Q: What does HISS give for V_Ga near the interface of Al₂O₃ with the As-terminated (001) face of In₀.₅Ga₀.₅As (depth 5.4 Å in the In₀.₅Ga₀.₅As, upper As-terminated (001) face against Al₂O₃, interface 1) (remark: one site in one model; the defect moves or rebonds away from this site; the same calculation in HSE06 missed its lab check)?
A: The thermodynamic charge-state transition energy (+3/+1) from the valence band top of In₀.₅Ga₀.₅As is 0.06 eV and the thermodynamic charge-state transition energy (+1/-3) from the valence band top of In₀.₅Ga₀.₅As is 0.76 eV.